Computed values

Within r2SCAN, Y2MnRh4P3 (P-4m2) is found to have a calculated band gap of 0.0 eV.